Crystal & Space group & System & Functional & Remark & Result \\
\hline
monoclinic HfO2 & - & O-site C, O site with 3 Hf ligands, mean bond length 2.08 Å, net spin moment 0 μB when the charge is +4 and 1 μB when it is +3, metastable geometry at charge +3 & DD-r2SCAN & it has rearranged away from the named sites; the host also self-traps holes; such values missed their lab check & emission FWHM at 0 K for hole capture in charge state +3 0.65 eV \\
solid In(dmap)2Cl & - & molecular crystal, space group P-1, Z = 2 in the primitive cell, hypothetical structure based on the Ga analogue & r2SCAN-D4//rev-vdW-DF2 & the same calculation in rev-vdW-DF2 missed its lab check on differences between like compounds & static energy of sublimation ΔE_sub, phonons and molecular vibrations excluded 104.1 kJ/mol; subl. enthalpy (298 K, ΔE_static − 2RT approximation) 99.1 kJ/mol; D4 vdW part of the vibrationless sublimation energy 61.3 kJ/mol \\
gas-phase DEA reaction AlBr2I + e⁻ → AlBrI + Br⁻ & - & - & r2SCAN-D4//ωB97X-D3(BJ) & not checked against measurements & reaction threshold energy from thermochemistry at 0 K 0.76 eV \\
O vacancy in the vicinity of the a-InGaZnO4/a-HfO2 interface & - & 0.1 Å into the amorphous InGaZnO4 from interface 2, total charge +2, reaction: H in the O vacancy + H on a nearby anion → the vacancy + H2 & r²SCAN & one path at one site in one model; the reactants have a lower arrangement; not checked against measurements & activation barrier in the forward direction 0.66 eV; total-energy change from initial to final state 0.52 eV \\
gas-phase reaction Hf(CH3)2Cp2 + SiH(OSiH3)3 → HfH(CH3)2Cp + Si(OSiH3)3(cyclo[CHCHCHCHCH]) & - & second reactant: a molecular model of a hydride; surface modeled: silica & r2SCAN-D4//ωB97X-D3(BJ) & not checked against measurements; the saddle lies below the separated products; another of the model's groups binds in the highest saddle, which may lie too low & enthalpy of the singlet transition state relative to the separated reactants at 298 K 156.0 kJ/mol \\
added zinc atom in amorphous SiO2 of normal density made by bond switching & - & q = 0, mean over supercells & PBEsol on r2SCAN geometries & not checked against measurements; the glass is a bond-switching model & ΔE‡ for 10 Å migration from the lowest-energy site 0.81 eV \\
GaN & - & N self-interstitial, total spin moment of 1 μB in the 0 charge state and 0 μB in the -1 charge state & r²SCAN & such energies were too low in their lab check & E_opt (vertical), electron photoionization to the conduction band from charge -1 0.98 eV; Eem^vert (h⁺ capture, initial q = -1) 1.38 eV \\
aqueous conversion of [As(C6H4O2)(OH)] (trigonal pyramidal, singlet, ligand bound by 2 phenolic O) to [As(C6H5O2)(OH)2] (trigonal pyramidal, singlet, ligand bound by 1 phenolic O, protonated at phenolic O) & - & balanced by liquid water; ligand, in any protonation state: catecholate & ωB97M-V/SMD//B3LYP-D4 with no outer waters & not checked against measurements & standard Gibbs free energy change at 25 °C 22.5 kJ/mol \\
In-Zn-O in the amorphous phase (In:Zn at. ratio 1:5) & - & In atom (neighbours O at 2.12, 2.13, 2.13, 2.17 and 2.21 Å; nearest metal In at 3.07 Å; 3.92 Å from the defect) at an O vacancy (charge +1; the missing O was bonded to 1 In and 3 Zn; nearest metals Zn at 1.7 Å, Zn at 2.3 Å, Zn at 2.4 Å, In at 2.6 Å and Zn at 3.3 Å) & LAK on r2SCAN geometries & a learned potential made the glass; this form is never the stable one in HSE06 & s-projected atomic spin population (PAW sphere) 0.001 electrons; np↑ − np↓ within the atomic PAW sphere 0.001 electrons; atomic d spin population ρd within the PAW radius 0.001 electrons \\
CH3CCH* on Cu(111) & - & - & detailed balance with unit sticking on r2SCAN+rVV10//rev-vdW-DF2 & the same calculation in rev-vdW-DF2 missed its lab check on binding energies & log₁₀ of the desorption rate coefficient in s⁻¹ at 200 °C -1.7; log₁₀ of the desorption rate coefficient in s⁻¹ at 300 °C 1.5; log₁₀ of the desorption rate coefficient in s⁻¹ at 400 °C 3.7 \\
Ta2N & P-31m, no. 162 & Ti solute, Δμi ≤ 0 and vacancy E_f ≥ 0 as the only bounds on the rich limits, no limits from other compounds & PBEsol on r2SCAN geometries & not checked against measurements; a lower, disordered structure isn't counted; this route is in doubt & equilibrium activation energy for diffusion by the interstitial mechanism, relative to its most stable site (Ta-rich limit) 8.67 eV; equilibrium activation energy for diffusion by the interstitial mechanism, relative to its most stable site (N-rich limit) 10.25 eV \\
otherwise saturated H/Si(001)-(2×1) surface & - & reaction GeH3C4H9(g) → GeH2C4H9* + H* (dissociative adsorption) at the two atoms of one dimer (bare Si and bare Si), calculated in a cell of 2.36 square nanometers & transition-state theory on HSE06-D3(BJ)//r2SCAN+rVV10 with a ωB97M-V cluster correction & r2SCAN+rVV10 missed its lab check on barriers & log10 of the first-order rate constant in s⁻¹ for barrier crossing from the adsorbed state at 400 °C 9.9; log10 of the first-order rate constant in s⁻¹ for barrier crossing from the adsorbed state at 600 °C 10.4; log10 of the first-order rate constant in s⁻¹ for barrier crossing from the adsorbed state at 800 °C 10.8; log10 of the first-order rate constant in s⁻¹ for barrier crossing from the adsorbed state at 1000 °C 11.0 \\
Y-doped tetragonal (P42/nmc) Hf0.5Zr0.5O2 with Y on 18.8% of cation sites and compensating vacancies on 4.69% of O sites & - & zero pressure, one Hf13Zr13Y6O61 SQS & HSE06 & the same calculation in r2SCAN+rVV10 missed its lab check; the tetragonal cell is distorted, and is tetragonal only on average; nearer to cubic than to tetragonal & tr(ε^S)/3 (static, relative) 29.0; smallest principal static relative permittivity, strain-clamped 25.4; intermediate principal value of the clamped static dielectric tensor 26.1; highest principal component of the static clamped-strain permittivity 35.4 \\
4H-SiC & - & P-vacancy pair (P(Si)–V(Si)), 4H polytype, charge -1, spin 1, on the hexagonal site of Si and the quasi-cubic site of Si, about Cs symmetry, nucleus: Si with 4 C at 1.83 to 1.90 Å, 1.83 Å from the atom with the most spin, mean of 2 alike & HSE06 & the isotropic part lacks core polarization & ²⁹Si Fermi contact term 14.9 MHz; anisotropic ²⁹Si hyperfine constant b (A∥ = a + 2b) 0.25 MHz \\
alpha-quartz SiO2 & P3221 & C on Si's site next to interstitial O, charge -1, spin 1/2, about C1 symmetry & PBEsol on HSE06 geometries & this charge is never the stable one & combined contribution of all carbon atoms to the net spin magnetisation 0.00 electrons; combined contribution of all oxygen atoms to the net spin magnetisation 1.01 electrons; combined contribution of all silicon atoms to the net spin magnetisation -0.01 electrons \\
bulk crystalline MgCl2 & R-3m & etch reaction MgCl2(s) + 2 HBr(g) → MgBr2(g) + 2 HCl(g) & HSE06-D3(BJ)//r2SCAN+rVV10 & only r2SCAN+rVV10 has a lab check's verdict & energy change of the overall reaction per etched atom 2.56 eV \\
2H-MoS2 & - & Ag in an interstitial position & DD-RSH-CAM & a lower state may be missing; a further charge may be stable; this method missed its lab check & highest stable charge q 1 e; lowest thermodynamically stable charge state 0.00 e \\
InAs & - & In-site Si, in the q = +1 charge state & r²SCAN & - & silicon–arsenic distance for the 4 closest arsenic neighbors 2.42 Å \\
Ge & Fd-3m, no. 227 & under uniaxial tension along [100], all other stress components relaxed & r²SCAN & - & strain energy at 30% tensile strain 491.8 meV/atom \\
CH3C(CH2)CH3* on Rh(111) & - & - & RPBE//rev-vdW-DF2 & the same calculation in rev-vdW-DF2 missed its lab check & binding energy to the surface (negative if bound) 0.04 eV; reaction energy of formation from gaseous CH4 and gaseous H2 3.71 eV \\
gaseous InBrI⁺ & - & singlet, cation of: bromoiodoindium & ωB97X-D3(BJ) & - & harmonic frequency ω_1 (of 4 modes, lowest first) 63 cm-1; harmonic frequency ω_2 (of 4 modes, lowest first) 64 cm-1; harmonic frequency ω_3 (of 4 modes, lowest first) 211 cm-1; harmonic frequency ω_4 (of 4 modes, lowest first) 366 cm-1 \\
zinc-blende GaAs & F-43m & Bi on Ga's site, neutral & PBEsol (partly with r2SCAN force constants) + T-matrix and Boltzmann transport & the same calculation in r2SCAN missed its lab check; from a small supercell, whose images affect the defect strongly & critical defect density nc for a 10% loss of lattice thermal conductivity (LTC) at 300 K 3.1e+18 per cm³; critical defect density nc for a 50% loss of lattice thermal conductivity (LTC) at 300 K 7.6e+19 per cm³ \\
unfunctionalized TiN(100) & - & ordered monolayer of the carboxylic acid C13H26O2 (R-COOH → RCOO* + ½ H2, R = dodecyl), 3.74 molecules/nm², 1 per cell & BEEF-vdW on rev-vdW-DF2 geometries & not checked against measurements & average reaction energy per adsorbate (uncoated surface and gas as reference, negative = favourable) -2.92 eV; bare-substrate work function 3.15 eV \\
gas-phase reaction CrO2(OEt)2 → CrO2(OEt) + OEt & - & - & a collision-limit estimate on ωB97M(2)//PBE0-D3(BJ) & not checked against measurements & log10(k∞,max/s⁻¹) at 200 °C -17.6; log10(k∞,max/s⁻¹) at 300 °C -10.9; log10(k∞,max/s⁻¹) at 400 °C -6.2 \\